{"compound": "IrPd2", "space_group": "I4/mmm, no. 139", "system": "12 GPa", "method": "HSE06", "computed band gap [eV]": 0.0}